Calculated properties

Crystal & Symmetry & System & Theory & Remark & Result & measured \\
\hline
LiSbSe$_2$ & - & tin at the antimony position (SnSb) in a sheet, 12.5% Sn-doped, at an in-plane biaxial strain of +1% & TPSS & doubtful & work function Φ 4.6 eV & - \\
monoclinic InSe & C2/m, monoclinic & nanosheet, number of layers: 2 & PBE0@PBE & - & calculated E$_g$^dir 2.948 eV & bulk InSe (hexagonal layered): smallest direct gap = 1.4 eV \\
Ga4TeSSe2 & P3m1 & Sb substituting for S, 1 in 4 & PBE+D3(BJ) & - & lattice parameter along the a axis 3.861 Å; unit-cell edge length c 15.67 Å; mean dopant–neighbour distance over the 3 closest atoms 2.604 Å; relative variation of the volume per atom 1.196 % & - \\
Au$_5$Sn & R32, rhombohedral & cadmium at the tin position (CdSn), site fraction 1/4 & DFT-r2SCAN & doubtful & density of states within about 0.4 eV of the Fermi energy 0.302 states/eV per atom & - \\
TaNbP4 & Cm & - & PET-OMat-S (machine-learned potential) & - & bulk modulus B 139 GPa & - \\
Mg$_4$ZnO$_5$ & C2/m, monoclinic & neutral zinc-on-magnesium antisite defect (ZnMg) (site 2 of 2), supercell of 30 atoms & DFT-r2SCAN & - & average outward displacement of the defect's nearest neighbors 0.028 Å; max. displacement of host atoms 0.033 Å & - \\
Zn$_6$SSe$_5$ & Cm, monoclinic & - & DFT-PBE & without LO-TO splitting & ω$_{max}$(Γ) 280 cm⁻¹ & - \\
B2 RuAl & Pm$\bar{3}$m, cubic & - & revPBE & - & density of states within about 0.2 eV of the Fermi energy 0.778 states/eV per atom; Fermi velocity averaged over the Fermi surface 5.636 10⁵ m/s & - \\
2H-CdI$_2$ & - & nanosheet, 1-layer slab & PBEsol+D3(BJ) & - & conduction-band effective mass 0.44 m_0 & - \\
MgCdHgTe$_3$ & Imm2, orthorhombic & (010) surface, 6.9 Å thick layer & DFT-PBEsol & - & surface energy γ 0.3 J/m2 & - \\
MgScGaO$_4$ & R3m, rhombohedral & - & revTPSS & - & conduction-band effective mass 0.40 m_0 & - \\
GeSiCSn & P3m1, trigonal & (11$\bar{2}$0) surface, 7.5 Å thick layer & PET-OMAD-S (machine-learned potential) & - & surface energy γ 1.0 J/m2 & - \\
CdHgSSe & R3m, rhombohedral & neutral fluorine interstitial defect (F$_\text{i}$), supercell of 28 atoms & DFT-r2SCAN & - & max. displacement of host atoms 0.249 Å & - \\
In4SbP3 & P-43m & Ge substituting for Sb, 1 in 4 & DFT-PBE & - & calculated energy gap between occupied and unoccupied states 0.000 eV & - \\
CsRb$_3$Au$_4$ & P4/mmm, tetragonal & - & DFT (LDA) & - & ΔH$_f$ -0.1 eV/atom & - \\
VW$_2$N$_3$ & Amm2, orthorhombic & neutral missing nitrogen atom (Va$_\text{N}$) (next to 6 W), supercell of 30 atoms & DFT-r2SCAN & - & average outward displacement of the defect's nearest neighbors -0.037 Å; max. displacement of host atoms 0.041 Å & - \\
CaY2TeSe3 & Pm & - & DFT-PBEsol & - & volumetric mass density 4.768 g/cm3; average nearest-neighbor distance 2.856 Å; lattice parameter along the a axis 7.042 Å; cell length b 4.155 Å; unit-cell edge length c 7.185 Å; interaxial angle β in the conventional cell 105.2 ° & - \\
Ta3NbS8 & Pmm2 & neutral Ta vacancy (site 3 of 3), 24-atom cell & PBE+D3(BJ) & - & average outward displacement of the defect's nearest neighbors 0.019 Å; max. displacement of host atoms 0.079 Å & - \\
Mg$_2$ZnO$_3$ & P$\bar{3}$m1, trigonal & (10$\bar{1}$0) surface, 5.1 Å thick layer & DFT (LDA) & - & surface energy γ 2.0 J/m2 & - \\
Sr$_2$ZrTiO$_6$ & I4/m, tetragonal & neutral missing zirconium atom (VZr), relative to the pure elements, supercell of 40 atoms & DFT-PBEsol & - & ΔE$_f$ 15.9 eV & - \\
Sn2ReWS8 & - & sheet & PET-OMat-S (machine-learned potential) & - & ΔH$_f$ -0.2 eV/atom & - \\
In$_2$SbI & P6$_3$mc, hexagonal & nanosheet, number of layers: 3 & r2SCAN+D3(BJ) & doubtful: the gap is so narrow that the bands may be crossed or inverted & calculated energy gap 0.1 eV & - \\
NbWMoSi$_6$ & Imm2, orthorhombic & neutral nitrogen interstitial defect (N$_\text{i}$), relative to the pure elements, supercell of 27 atoms & LAK & doubtful: it includes the strain energy of another functional's geometry & ΔE$_f$ 2.4 eV & - \\
AlVO$_4$ & I$\bar{4}$m2, tetragonal & (100) surface, 7.4 Å thick layer & SCAN & - & calculated E$_g$^dir 1.668 eV & - \\
SiSn & F-43m & - & DFT-PBE & - & ΔH$_f$ 0.2 eV/atom & - \\
BiSbSe$_3$ & Cc, monoclinic & - & DFT-PBEsol & - & calculated E$_g$^dir 0.602 eV & - \\
Ga$_4$SeS$_3$ & P3m1, trigonal & neutral sulfur-on-selenium antisite defect (SSe), relative to the pure elements, supercell of 32 atoms & PBE+D3(BJ) & - & ΔE$_f$ -0.4 eV & - \\
RuRhAl$_2$ & P4/mmm, tetragonal & (110) surface, 6.4 Å thick layer & DFT-PBE & - & average nearest-neighbor distance 2.566 Å; separation of the film's two opposite outermost atomic planes 4.278 Å; min. internuclear distance 2.524 Å & - \\
In$_6$N$_5$P & P3m1, trigonal & neutral missing nitrogen atom (VN) (site 3 of 5), supercell of 36 atoms & DFT-PBEsol & - & average outward displacement of the defect's nearest neighbors -0.129 Å; max. displacement of host atoms 0.686 Å & - \\
ordered In0.5Ga0.5AlO3 & R3 & - & RPBE+D3 & - & volume per atom 10 A^3/atom & - \\
AuBr & P42/ncm & sheet, 5 layers & PBE+D3(BJ) & - & electron affinity 3.7 eV & - \\
Al$_3$Ga$_5$As$_8$ & Cm, monoclinic & - & DFT-PBE & - & ΔH$_f$ -0.4 eV/atom & - \\